When a (11-20) slab of barium gadolinium oxide BaGdO2 (R-3m) (5.3 Å thick film) is calculated with DFT-HSE06, the average DOS within approximately ±0.2 eV of the Fermi level is 0.282 states/eV per atom, the spin polarization around the Fermi energy is 62.91 % and the highest spin moment of any atom is 7.028 μ_B.
When a (1 1 0) slab of intermetallic Rh4CuAl5 (P4/mmm) (8.4 Å thick film) is calculated with r2SCAN+SOC, the average DOS within approximately ±0.2 eV of the Fermi level is 0.417 states/eV per atom.
When a (1 0 0) slab of Cr1 Mn1 O8 Sb2 (Cmmm) (9.6 Å thick film) is calculated with DFT-PBEsol (remark: not the ground state; doubtful: this method may have relaxed the cell to another structure than the given one), the average DOS within approximately ±0.2 eV of the Fermi level is 0.177 states/eV per atom, the spin polarization around the Fermi energy is 85.80 % and the highest spin moment of any atom is 2.757 μ_B.
When the (11-20) surface of SrTiSn3 (P63/mmc) (3.5 Å film) is calculated with DFT-PBEsol, the average DOS within approximately ±0.2 eV of the Fermi level is 1.591 states/eV per atom.
When a (0 0 1) slab of NaCl-type cerium monoxide (7.4 Å thick film) is calculated with r2SCAN+D3(BJ), the average DOS within approximately ±0.2 eV of the Fermi level is 1.996 states/eV per atom.
We ran DFT-PBEsol on a (0001) slab of intermetallic CoNi3Cu2 (P-3m1) (12.2 Å thick film) and found that its average DOS within approximately ±0.2 eV of the Fermi level is 1.233 states/eV per atom, its spin polarization around the Fermi energy is -72.92 % and its highest spin moment of any atom is 1.780 μ_B.
When the (0001) surface of CoAl3 (P63/mmc) (11.2 Å film) is calculated with DFT-HSE06, the average DOS within approximately ±0.2 eV of the Fermi level is 0.496 states/eV per atom.
When a (0 1 0) slab of nickel silver tin antimonide Ni3AgSn2Sb (Cm) (6.2 Å thick film) is calculated with DFT (LDA), the average DOS within approximately ±0.2 eV of the Fermi level is 0.557 states/eV per atom.
When a (1 0 0) slab of hafnium titanium nitride Hf2TiN3 (P21/m) (10.8 Å thick film) is calculated with TM, the average DOS within approximately ±0.2 eV of the Fermi level is 0.408 states/eV per atom.
When a (1 1 0) slab of scandium sulfide Sc2S (P4/nmm) (10.2 Å thick film) is calculated with DFT-PBEsol, the average DOS within approximately ±0.2 eV of the Fermi level is 0.864 states/eV per atom.
We ran HSE12 on SrCo2Ga5 (Immm) and found that its average DOS within approximately ±0.2 eV of the Fermi level is 0.378 states/eV per atom.
When the (101) surface of Sm2SbO2 (I4/mmm) (3.7 Å film) is calculated with DFT-PBEsol, the average DOS within approximately ±0.2 eV of the Fermi level is 3.377 states/eV per atom, the spin polarization around the Fermi energy is 89.30 % and the highest spin moment of any atom is 5.148 μ_B.
We ran DFT-HSE06 on the scandium germanide Sc2Ge (P4/nmm) and found that its average DOS within approximately ±0.2 eV of the Fermi level is 0.343 states/eV per atom.
We ran DFT-HSE06 on the (100) surface of RuRhCo (I4mm) (9.2 Å film) and found that its average DOS within approximately ±0.2 eV of the Fermi level is 0.554 states/eV per atom, its spin polarization around the Fermi energy is -4.78 % and its highest spin moment of any atom is 2.330 μ_B.
We ran DFT (LDA) on a (1 1 0) slab of intermetallic Sc8FeCu2 (C2/m) (8.9 Å thick film) and found that its average DOS within approximately ±0.2 eV of the Fermi level is 1.260 states/eV per atom.
We ran DFT-r2SCAN on the (001) surface of Hf2C (Fd-3m) (13.8 Å film) and found that its average DOS within approximately ±0.2 eV of the Fermi level is 0.417 states/eV per atom.
When the barium copper nitride Ba2CuN2 (I4/mmm) is calculated with DFT-PBEsol, the average DOS within approximately ±0.2 eV of the Fermi level is 0.683 states/eV per atom.
We ran DFT-HSE06 on a (0 1 0) slab of intermetallic BaAg5Zn2 (Immm) (11.4 Å thick film) (remark: doubtful) and found that its average DOS within approximately ±0.2 eV of the Fermi level is 0.320 states/eV per atom.
When a (0 0 1) slab of intermetallic FeCoNi (Pnma) (3.7 Å thick film) is calculated with DFT-r2SCAN, the average DOS within approximately ±0.2 eV of the Fermi level is 0.659 states/eV per atom, the spin polarization around the Fermi energy is -65.44 % and the highest spin moment of any atom is 3.215 μ_B.
We ran HISS on the (010) surface of Fe2Pt3Al (Cmmm) (5.8 Å film) and found that its average DOS within approximately ±0.2 eV of the Fermi level is 0.240 states/eV per atom, its spin polarization around the Fermi energy is -29.13 % and its highest spin moment of any atom is 3.550 μ_B.
When a (1 1 0) slab of Ge2 Si2 Ta1 W1 (P4/mmm) (9.3 Å thick film) is calculated with DFT-r2SCAN, the average DOS within approximately ±0.2 eV of the Fermi level is 0.606 states/eV per atom.
We ran DFT (LDA) on a two-dimensional structure of Mo2 Se3 Te1 (Pm) (3 monolayers) and found that its average DOS within approximately ±0.2 eV of the Fermi level is 0.245 states/eV per atom.
When intermetallic SrAgZn2In (Imm2) is calculated with optB86b-vdW, the average DOS within approximately ±0.2 eV of the Fermi level is 0.529 states/eV per atom.
We ran DFT-HSE06 on Fe2CoNi3 (P-3m1) (remark: doubtful: the cells may be in different spin or electronic states, so their differences needn't come from the stated change) and found that its average DOS within approximately ±0.2 eV of the Fermi level is 0.499 states/eV per atom, its spin polarization around the Fermi energy is -60.87 % and its highest spin moment of any atom is 3.099 μ_B.
When PdAu2Zn6 (C2/m) is calculated with DFT-HSE06, the average DOS within approximately ±0.2 eV of the Fermi level is 0.172 states/eV per atom.
We ran r2SCAN+rVV10 on a (1 0 0) slab of intermetallic La2Ni2Ga (P4/mbm) (3.6 Å thick film) (remark: doubtful) and found that its average DOS within approximately ±0.2 eV of the Fermi level is 0.648 states/eV per atom.
When a (1 0 0) slab of intermetallic Nb2Co2In (P4/mbm) (7.0 Å thick film) is calculated with vdW-DF, the average DOS within approximately ±0.2 eV of the Fermi level is 0.984 states/eV per atom.
We ran r2SCAN+SOC on the (11-20) surface of SrMgAu2Ge2 (P-3m1) (8.9 Å film) (remark: doubtful) and found that its average DOS within approximately ±0.2 eV of the Fermi level is 0.457 states/eV per atom.
We ran v2-sregTM on intermetallic ScTa2Ru (Immm) and found that its average DOS within approximately ±0.2 eV of the Fermi level is 0.765 states/eV per atom and its avg. Fermi velocity vF is 3.779 10⁵ m/s.
We ran DFT-PBEsol on the (110) surface of Sc2Ag2Al (Cmmm) (8.4 Å film) and found that its average DOS within approximately ±0.2 eV of the Fermi level is 1.012 states/eV per atom.
We ran DFT (LDA) on the (10-10) surface of MgSc2Hf (R-3m) (9.2 Å film) and found that its average DOS within approximately ±0.2 eV of the Fermi level is 1.414 states/eV per atom.
When the (0001) surface of rhombohedral Ni3Se2 (R32) (14.2 Å film) is calculated with v2-sregTM, the average DOS within approximately ±0.2 eV of the Fermi level is 0.713 states/eV per atom.